First-principles data

According to LAK, titanium ruthenium oxide (TiRu3O8) (space group Immm) (ε_biax = -0.8% in the (001) plane) has a density of states within about 0.4 eV of the Fermi level of 0.603 states/eV per atom. According to r2SCAN, Nb3WO8 (space group P2/m) (-3% uniaxial strain along [010]) has a density of states within about 0.4 eV of the Fermi level of 0.378 states/eV per atom. At the PBEsol level, GaIn6Te6Se (space group R3m) (under biaxial strain of +2% in the (0001) plane, other dimensions fixed) shows a density of states within about 0.4 eV of the Fermi level of 0.419 states/eV per atom and a mean in-plane stress, positive in tension of 1.973 GPa. According to LDA, ruthenium cobalt silicide (RuCo3Si8) (space group C2/m) has a density of states within about 0.4 eV of the Fermi level of 0.438 states/eV per atom.